the aqueous cleavage of the Ge-Si bond of Ge(GeH3)(SiH3)(OH)-SiH3 (a cluster model of SiGe) by HF2⁻, 3 further explicit waters, etchant at 1 mol/L, direct path with no adduct by ωB97M-V/SMD//B3LYP-D4 (remark: this method missed its lab check; the change with temperature is unreliable; rough, as its top isn't a saddle; ωB97M-V's barriers for Ge and SiGe are far above those from measured etch rates) => Gibbs energy barrier at 80 °C (largest rise from the reactants or any minimum reached first) 153.6 kJ/mol, log10 of the Eyring rate per bond in s⁻¹ (80 °C, 1 mol/L of etchant) -9.8
the aqueous cleavage of the Si-N bond of Si(NH2)2-NH in the ring Si(NH2)2NH(SiH2NH) (a cluster model of silicon nitride) by H3PO4, 3 further explicit waters, etchant at 1 mol/L, associative path by ωB97M-V/SMD//B3LYP-D4 (remark: this method missed its lab check; the change with temperature is unreliable; ωB97M-V's Si-N barriers are far below those from measured etch rates) => Gibbs energy barrier at 80 °C (largest rise from the reactants or any minimum reached first) 21.7 kJ/mol, log10 of the Eyring rate per bond in s⁻¹ (80 °C, 1 mol/L of etchant) 9.7, Gibbs energy barrier at 160 °C (largest rise from the reactants or any minimum reached first) 38.3 kJ/mol, log10 of the Eyring rate per bond in s⁻¹ (160 °C, 1 mol/L of etchant) 8.3
the aqueous cleavage of the Ga-As bond of Ga(OH)2(H2O)-AsH2 (a cluster model of GaAs) by acid hydrolysis with H3O⁺, 2 further explicit waters, etchant at 1 mol/L, hydrolysis by ωB97M-V/SMD//B3LYP-D4 (remark: this method missed its lab check; the change with temperature is unreliable; the metal has fewer neighbors than in many solids, so may react far more easily than its film; the metal may hold too few waters; ωB97M-V's barriers on metals are below measured ones) => Gibbs energy barrier at 80 °C (largest rise from the reactants or any minimum reached first) 73.1 kJ/mol, log10 of the Eyring rate per bond in s⁻¹ (80 °C, 1 mol/L of etchant) 2.1, Gibbs energy barrier at 160 °C (largest rise from the reactants or any minimum reached first) 76.8 kJ/mol, log10 of the Eyring rate per bond in s⁻¹ (160 °C, 1 mol/L of etchant) 3.7
aqueous cleavage of the Si-O bond of Si(OH)3-OSiH3 (a cluster model of SiO2) by water (helped by NH4⁺), 3 further explicit waters, etchant at 1 mol/L, associative path by ωB97M-V/SMD//B3LYP-D4 (remark: this method missed its lab check; the change with temperature is unreliable) => Gibbs energy barrier at 80 °C (largest rise from the reactants or any minimum reached first) 99.4 kJ/mol, log10 of the Eyring rate per bond in s⁻¹ (80 °C, 1 mol/L of etchant) -1.8
aqueous cleavage of the Si-H bond of Si(BH3⁻)(SiH3)(OH)-H (a cluster model of silicon with boron) by OH⁻, 3 further explicit waters, etchant at 1 mol/L, associative path by ωB97M-V/SMD//B3LYP-D4 (remark: this method missed its lab check; the change with temperature is unreliable; continuum solvation is poor at so high a charge) => Gibbs energy barrier at 80 °C (largest rise from the reactants or any minimum reached first) 86.8 kJ/mol, log10 of the Eyring rate per bond in s⁻¹ (80 °C, 1 mol/L of etchant) 0.0
attack by H2O2, with retention of its O–O bond, that ruptures the Ge–O bond of a Ge(OH)3-OGe(OH)3 cluster representing GeO2 in aqueous medium, 3 further explicit waters, etchant at 1 mol/L, associative path by ωB97M-V/SMD//B3LYP-D4 (remark: this method missed its lab check; the change with temperature is unreliable) => Gibbs energy barrier at 80 °C (largest rise from the reactants or any minimum reached first) 60.4 kJ/mol, log10 of the Eyring rate per bond in s⁻¹ (80 °C, 1 mol/L of etchant) 3.9
the aqueous cleavage of the Si-O bond of Si(CH=CH2)(OH)2-OSiH3 (a cluster model of a low-k film or a silane's monolayer) by HF2⁻, 3 further explicit waters, etchant at 1 mol/L, associative path by ωB97M-V/SMD//B3LYP-D4 (remark: this method missed its lab check; the change with temperature is unreliable) => Gibbs energy barrier at 80 °C (largest rise from the reactants or any minimum reached first) 60.9 kJ/mol, log10 of the Eyring rate per bond in s⁻¹ (80 °C, 1 mol/L of etchant) 3.9
HF2⁻-mediated cleavage of the Si-O bond of Si(OH)2F-OH in water, 3 further explicit waters, etchant at 1 mol/L, associative path by ωB97M-V/SMD//B3LYP-D4 (remark: this method missed its lab check; the change with temperature is unreliable) => Gibbs energy barrier at 80 °C (largest rise from the reactants or any minimum reached first) 40.2 kJ/mol, log10 of the Eyring rate per bond in s⁻¹ (80 °C, 1 mol/L of etchant) 6.9
aqueous cleavage of the Si-Cl bond of Si(OSiH3)3-Cl (a cluster model of SiO2 with leftover Cl) by HF, 3 further explicit waters, etchant at 1 mol/L, direct path with no adduct by ωB97M-V/SMD//B3LYP-D4 (remark: this method missed its lab check; the change with temperature is unreliable) => Gibbs energy barrier at 80 °C (largest rise from the reactants or any minimum reached first) 62.2 kJ/mol, log10 of the Eyring rate per bond in s⁻¹ (80 °C, 1 mol/L of etchant) 3.7
aqueous cleavage of the Si-O bond of Si(OH)2-O in the ring Si(OH)2O(SiH2O)4 (a cluster model of SiO2) by F⁻, 3 further explicit waters, etchant at 1 mol/L, associative path by ωB97M-V/SMD//B3LYP-D4 (remark: this method missed its lab check; the change with temperature is unreliable) => Gibbs energy barrier at 80 °C (largest rise from the reactants or any minimum reached first) 66.7 kJ/mol, log10 of the Eyring rate per bond in s⁻¹ (80 °C, 1 mol/L of etchant) 3.0
aqueous cleavage of the Si-Si bond of SiH(OH)-SiH2 in the ring SiH(OH)(SiH2)3 (a cluster model of amorphous silicon) by OH⁻, 3 further explicit waters, etchant at 1 mol/L, associative path by ωB97M-V/SMD//B3LYP-D4 (remark: this method missed its lab check; the change with temperature is unreliable) => Gibbs energy barrier at 80 °C (largest rise from the reactants or any minimum reached first) 49.7 kJ/mol, log10 of the Eyring rate per bond in s⁻¹ (80 °C, 1 mol/L of etchant) 5.5
silicon nitride wet-etch step in which water, aided by H3PO4, cleaves the Si–N bond of Si(OH)2-NH in the ring cluster model Si(OH)2NH(SiH2NH) in aqueous solution, 3 further explicit waters, etchant at 1 mol/L, associative path by ωB97M-V/SMD//B3LYP-D4 (remark: this method missed its lab check; the change with temperature is unreliable; ωB97M-V's Si-N barriers are far below those from measured etch rates) => Gibbs energy barrier at 80 °C (largest rise from the reactants or any minimum reached first) 26.1 kJ/mol, log10 of the Eyring rate per bond in s⁻¹ (80 °C, 1 mol/L of etchant) 9.0, Gibbs energy barrier at 160 °C (largest rise from the reactants or any minimum reached first) 41.6 kJ/mol, log10 of the Eyring rate per bond in s⁻¹ (160 °C, 1 mol/L of etchant) 7.9
Si–O bond-breaking step in the wet etching of SiO2 (modeled by the Si(OH)3-OSi(OH)3 cluster) by aqueous HF with HCl, 3 further explicit waters, etchant at 1 mol/L, its parts already together, associative path by ωB97M-V/SMD//B3LYP-D4 (remark: this method missed its lab check; the change with temperature is unreliable) => Gibbs energy barrier at 80 °C (largest rise from the reactants or any minimum reached first) 61.3 kJ/mol, log10 of the Eyring rate per bond in s⁻¹ (80 °C, 1 mol/L of preassociated etchant) 3.8
aqueous Si(OSiH3)3-OH + H2F3⁻ reaction (Si–O cleavage, SiO2 cluster model), 3 further explicit waters, etchant at 1 mol/L, associative path by ωB97M-V/SMD//B3LYP-D4 (remark: this method missed its lab check; the change with temperature is unreliable) => Gibbs energy barrier at 80 °C (largest rise from the reactants or any minimum reached first) 59.0 kJ/mol, log10 of the Eyring rate per bond in s⁻¹ (80 °C, 1 mol/L of etchant) 4.1
the aqueous cleavage of the Si-Si bond of SiH3-SiH3 (a cluster model of silicon) by OH⁻ with N(CH3)4⁺, 3 further explicit waters, etchant at 1 mol/L, its parts already together, associative path by ωB97M-V/SMD//B3LYP-D4 (remark: this method missed its lab check; the change with temperature is unreliable) => Gibbs energy barrier at 80 °C (largest rise from the reactants or any minimum reached first) 51.8 kJ/mol, log10 of the Eyring rate per bond in s⁻¹ (80 °C, 1 mol/L of preassociated etchant) 5.2
aqueous cleavage of the Si-P bond of SiH2(OH)-PH2 (a cluster model of phosphorus-doped silicon) by OH⁻, 3 further explicit waters, etchant at 1 mol/L, associative path by ωB97M-V/SMD//B3LYP-D4 (remark: this method missed its lab check; the change with temperature is unreliable) => Gibbs energy barrier at 80 °C (largest rise from the reactants or any minimum reached first) 58.2 kJ/mol, log10 of the Eyring rate per bond in s⁻¹ (80 °C, 1 mol/L of etchant) 4.3
the aqueous cleavage of the Ga-O bond of Ga(OH)F(H2O)-OGa(OH)2(H2O) (a cluster model of Ga2O3) by HF, 3 further explicit waters, etchant at 1 mol/L, a path on which the metal first binds the new group by ωB97M-V/SMD//B3LYP-D4 (remark: this method missed its lab check; the change with temperature is unreliable; the metal has fewer neighbors than in many solids, so may react far more easily than its film; the metal may hold too few waters; ωB97M-V's barriers on metals are below measured ones; forms with a further bridge, which can be much lower, were left out) => Gibbs energy barrier at 80 °C (largest rise from the reactants or any minimum reached first) 42.2 kJ/mol, log10 of the Eyring rate per bond in s⁻¹ (80 °C, 1 mol/L of etchant) 6.6
scission of the Si-N bond of Si(NHSiH3)2F-NHSiH3 (a Si3N4 model cluster) by HF2⁻ in aqueous solution, 3 further explicit waters, etchant at 1 mol/L, associative path by ωB97M-V/SMD//B3LYP-D4 (remark: this method missed its lab check; the change with temperature is unreliable; ωB97M-V's Si-N barriers are far below those from measured etch rates) => Gibbs energy barrier at 80 °C (largest rise from the reactants or any minimum reached first) 47.2 kJ/mol, log10 of the Eyring rate per bond in s⁻¹ (80 °C, 1 mol/L of etchant) 5.9
aqueous cleavage of the In-O bond of In(OH)2(H2O)-OIn(OH)2(H2O) (a cluster model of In2O3) by oxalic acid, 3 further explicit waters, etchant at 1 mol/L, a path on which the metal first binds the new group by ωB97M-V/SMD//B3LYP-D4 (remark: this method missed its lab check; the change with temperature is unreliable; rough, as its top isn't a saddle; the metal has fewer neighbors than in many solids, so may react far more easily than its film; the metal may hold too few waters; ωB97M-V's barriers on metals are below measured ones; forms with a further bridge, which can be much lower, were left out) => Gibbs energy barrier at 80 °C (largest rise from the reactants or any minimum reached first) 55.2 kJ/mol, log10 of the Eyring rate per bond in s⁻¹ (80 °C, 1 mol/L of etchant) 4.7
cleavage of the Si–Si bond in the Si cluster model Si(OH)3-SiH3 by HF in water, 4 further explicit waters, etchant at 1 mol/L, associative path by ωB97M-V/SMD//B3LYP-D4 (remark: this method missed its lab check; the change with temperature is unreliable) => Gibbs energy barrier at 80 °C (largest rise from the reactants or any minimum reached first) 76.2 kJ/mol, log10 of the Eyring rate per bond in s⁻¹ (80 °C, 1 mol/L of etchant) 1.6
the aqueous cleavage of the W-O bond of WO2(OH)-OWO2OH (a cluster model of WO3) by NH2OH (by its O), 3 further explicit waters, etchant at 1 mol/L, a path on which the metal first binds the new group by ωB97M-V/SMD//B3LYP-D4 (remark: this method missed its lab check; the change with temperature is unreliable; rough, as its top isn't a saddle; B3LYP-D4 and ωB97M-V disagree, so the saddle may be misplaced; the metal has fewer neighbors than in many solids, so may react far more easily than its film; the metal may hold too few waters; ωB97M-V's barriers on metals are below measured ones; forms with a further bridge, which can be much lower, were left out) => Gibbs energy barrier at 80 °C (largest rise from the reactants or any minimum reached first) 72.9 kJ/mol, log10 of the Eyring rate per bond in s⁻¹ (80 °C, 1 mol/L of etchant) 2.1
the aqueous cleavage of the Ge-H bond of Ge(GeH3)F2-H (a cluster model of germanium) by F⁻, 3 further explicit waters, etchant at 1 mol/L, associative path by ωB97M-V/SMD//B3LYP-D4 (remark: this method missed its lab check; the change with temperature is unreliable; ωB97M-V's barriers for Ge and SiGe are far above those from measured etch rates) => Gibbs energy barrier at 80 °C (largest rise from the reactants or any minimum reached first) 154.9 kJ/mol, log10 of the Eyring rate per bond in s⁻¹ (80 °C, 1 mol/L of etchant) -10.0
Si(OSiH3)F2–OSiH3 + H3O⁺(aq) (Si–O acid hydrolysis, SiO2 cluster model), 3 further explicit waters, etchant at 1 mol/L, associative path by ωB97M-V/SMD//B3LYP-D4 (remark: this method missed its lab check; the change with temperature is unreliable; probably too high, as the hydronium must stay beside the bond) => Gibbs energy barrier at 80 °C (largest rise from the reactants or any minimum reached first) 91.6 kJ/mol, log10 of the Eyring rate per bond in s⁻¹ (80 °C, 1 mol/L of etchant) -0.7, Gibbs energy barrier at 160 °C (largest rise from the reactants or any minimum reached first) 109.3 kJ/mol, log10 of the Eyring rate per bond in s⁻¹ (160 °C, 1 mol/L of etchant) -0.2
aqueous oxidation of the Si-H bond of Si(OSiH3)3-H (a cluster model of silicon's native oxide) by HOCl, 3 further explicit waters, etchant at 1 mol/L, multistep oxidation by ωB97M-V/SMD//B3LYP-D4 (remark: this method missed its lab check; the change with temperature is unreliable) => Gibbs energy barrier at 80 °C (largest rise from the reactants or any minimum reached first) 135.8 kJ/mol, log10 of the Eyring rate per bond in s⁻¹ (80 °C, 1 mol/L of etchant) -7.2
the aqueous cleavage of the Ga-N bond of Ga(OH)2(H2O)-NHGa(OH)2(H2O) (a cluster model of GaN) by Cl⁻, 3 further explicit waters, etchant at 1 mol/L, a path on which the metal first binds the new group by ωB97M-V/SMD//B3LYP-D4 (remark: this method missed its lab check; the change with temperature is unreliable; the metal has fewer neighbors than in many solids, so may react far more easily than its film; the metal may hold too few waters; ωB97M-V's barriers on metals are below measured ones; forms with a further bridge, which can be much lower, were left out) => Gibbs energy barrier at 80 °C (largest rise from the reactants or any minimum reached first) 53.8 kJ/mol, log10 of the Eyring rate per bond in s⁻¹ (80 °C, 1 mol/L of etchant) 4.9
the aqueous oxidation of the Si-Si bond of SiH2(OH)-Si(SiH3)3 (a cluster model of silicon) by HO2⁻, 3 further explicit waters, etchant at 1 mol/L, multistep oxidation by ωB97M-V/SMD//B3LYP-D4 (remark: this method missed its lab check; the change with temperature is unreliable) => Gibbs energy barrier at 80 °C (largest rise from the reactants or any minimum reached first) 34.2 kJ/mol, log10 of the Eyring rate per bond in s⁻¹ (80 °C, 1 mol/L of etchant) 7.8
the aqueous cleavage of the Ge-Ge bond of Ge(GeH3)(OH)2-GeH3 (a cluster model of germanium) by water (helped by F⁻), 3 further explicit waters, etchant at 1 mol/L, direct path with no adduct by ωB97M-V/SMD//B3LYP-D4 (remark: this method missed its lab check; the change with temperature is unreliable; ωB97M-V's barriers for Ge and SiGe are far above those from measured etch rates) => Gibbs energy barrier at 80 °C (largest rise from the reactants or any minimum reached first) 126.6 kJ/mol, log10 of the Eyring rate per bond in s⁻¹ (80 °C, 1 mol/L of etchant) -5.9
the aqueous oxidation of the Si-Si bond of SiF-Si across the dimer of a nine-atom cage cut from Si(100) and capped with H (a cluster model of silicon) by H2O2, 3 further explicit waters, etchant at 1 mol/L, multistep oxidation by ωB97M-V/SMD//B3LYP-D4 (remark: this method missed its lab check; the change with temperature is unreliable) => Gibbs energy barrier at 80 °C (largest rise from the reactants or any minimum reached first) 97.2 kJ/mol, log10 of the Eyring rate per bond in s⁻¹ (80 °C, 1 mol/L of etchant) -1.5
the aqueous cleavage of the Si-H bond of Si(SiH3)3-H (a cluster model of silicon) by F⁻ with NH4⁺, 3 further explicit waters, etchant at 1 mol/L, its parts already together, associative path by ωB97M-V/SMD//B3LYP-D4 (remark: this method missed its lab check; the change with temperature is unreliable) => Gibbs energy barrier at 80 °C (largest rise from the reactants or any minimum reached first) 108.8 kJ/mol, log10 of the Eyring rate per bond in s⁻¹ (80 °C, 1 mol/L of preassociated etchant) -3.2
Si–Si bond scission by HF2⁻ in water for the silicon model cluster Si(OH)3–SiH3, 4 further explicit waters, etchant at 1 mol/L, associative path by ωB97M-V/SMD//B3LYP-D4 (remark: this method missed its lab check; the change with temperature is unreliable) => Gibbs energy barrier at 80 °C (largest rise from the reactants or any minimum reached first) 59.7 kJ/mol, log10 of the Eyring rate per bond in s⁻¹ (80 °C, 1 mol/L of etchant) 4.0
reaction of H3PO4 with Si(OH)3–N(CH3)2 (model compound for SiCN) that cleaves the Si–N linkage in aqueous solution, 3 further explicit waters, etchant at 1 mol/L, associative path by ωB97M-V/SMD//B3LYP-D4 (remark: this method missed its lab check; the change with temperature is unreliable; ωB97M-V's Si-N barriers are far below those from measured etch rates) => Gibbs energy barrier at 80 °C (largest rise from the reactants or any minimum reached first) 29.5 kJ/mol, log10 of the Eyring rate per bond in s⁻¹ (80 °C, 1 mol/L of etchant) 8.5, Gibbs energy barrier at 160 °C (largest rise from the reactants or any minimum reached first) 29.5 kJ/mol, log10 of the Eyring rate per bond in s⁻¹ (160 °C, 1 mol/L of etchant) 9.4
cleavage by aqueous HCl of the Hf–N bond in a Hf(OH)3-NHHf(OH)3 cluster modeling the oxidized surface of hafnium nitride, 3 further explicit waters, etchant at 1 mol/L, its parts already together, a path on which the metal first binds the new group by ωB97M-V/SMD//B3LYP-D4 (remark: this method missed its lab check; the change with temperature is unreliable; the metal has fewer neighbors than in many solids, so may react far more easily than its film; the metal may hold too few waters; ωB97M-V's barriers on metals are below measured ones; forms with a further bridge, which can be much lower, were left out) => Gibbs energy barrier at 80 °C (largest rise from the reactants or any minimum reached first) 63.9 kJ/mol, log10 of the Eyring rate per bond in s⁻¹ (80 °C, 1 mol/L of preassociated etchant) 3.4